DFT results

* NH2/NH-terminated β-Si3N4(0001) with 6.0 NH2 nm⁻² and 6.0 NH nm⁻², surface N atom (bonded to 2 H and Si, and to Ru of the adsorbate; donating an H bond to N; 0.1 Å above the adsorbate-free surface's top heavy atom) beside the adsorbed product of the step Ru(chd)(CO)3 → Ru(chd)(CO)2* + CO (chd = 1,3-cyclohexadiene), at a coverage of 0.67/nm²: r²SCAN ΔSCF on r²SCAN+rVV10 geometries (remark: its lab check passed, but had no case like this; the product may have lower forms) N 1s core-level binding energy (CLBE, from the surface's pre-adsorption vacuum level, aligned to one measured peak) 402.51 eV, N 1s binding energy shift relative to the substrate peak 2.09 eV, initial-state N 1s chemical shift referenced to the substrate signal 1.69 eV, core-hole screening contribution to the N 1s BE shift relative to the substrate signal 0.40 eV
* α-cristobalite SiO2(101) with 4.9 single silanols per nm², N atom (in C6H15HfN2; bonded to 2 C and Hf) of the adsorbed product of the step O-Hf(NEtMe)3* → O-Hf(NEtMe)(NMeCHMe)* + HNEtMe (earlier: Hf(NEtMe)4 binds at O-H and loses NEtMe as HNEtMe), coverage 0.61 per nm²: HSE06 ΔSCF on r²SCAN+rVV10 geometries (remark: its lab check passed, but had no case like this; the product may have lower forms) N 1s core-level binding energy (CLBE, from the surface's pre-adsorption vacuum level, aligned to one measured peak) 402.56 eV